At the PBE level, wolframite-type ScNbO4 (P2/c) (remark: doubtful: it includes the strain energy of another functional's geometry) shows a formation energy per atom of -3.08 eV per atom.

At the PBE+D3(BJ) level, the (001) surface of GeSiO4 (P21) (7.0 Å film) shows an ionization potential (IP) of 8.02 eV.

According to AM05, a neutral Br vacancy in SrHBr (P4/nmm) (24-atom cell, from the pure elements) (remark: doubtful: it includes the strain energy of another functional's geometry) has a defect formation enthalpy ΔHf of 4.42 eV.

According to PBE+D3(BJ), ordered Hf0.5Ti0.5NCl (No. 11) (remark: doubtful) has a conduction-band effective mass of 0.53 m₀.

According to PBE, ordered Zn0.25Cd0.75Se0.5S0.25Te0.25 (No. 6) has a cell volume per atom of 28.6 Å³/atom.

According to LDA, GaSc2N3 (No. 164) has a calculated widest gap in the density of states around EF of 0.688 eV and a calculated occupied-unoccupied gap of 0.688 eV.

According to HSE03, a C substitutional on N (next to 4 In, 1 Sc and 1 Y) in ordered YSc0.5In0.5N2 (No. 99) (1 in 16) (remark: doubtful) has a total spin magnetic moment of the cell of 0.250 Bohr magnetons and a maximum atom-resolved spin moment of 0.099 Bohr magnetons.

According to r2SCAN, a Hf substitutional on Ti (next to 3 C and 3 N) in Ti3CN2 (No. 164) (16.7% Hf) has a unit-cell parameter a of 3.061 Å, a lattice parameter c of 7.476 Å, a mean distance between the dopant and its 6 nearest neighbours of 2.231 Å and a relative change in mean atomic volume of 3.842 %.

At the RPBE level, the (10-10) surface of ω-titanium (12.9 Å film) shows a specific surface energy of 1.92 J m-2. Experimentally, Ti (phase not stated) has a mean surface energy of 1.7 J/m² (high temperature, printed temperature unit doubtful).

At the PBEsol level, SnGeSi4O12 (No. 21) shows a cell volume per atom of 15.4 Å³/atom.

At the LDA level, SnGeSi4 (Imm2) (remark: doubtful: it includes the strain energy of another functional's geometry) shows a formation energy per atom of 0.10 eV per atom.

According to MACE-MPA-0 (machine-learned potential), a neutral As-on-P antisite (site 1 of 2) in In3NPAs (No. 156) (36-atom cell, from the pure elements) has a defect formation enthalpy ΔHf of 0.01 eV.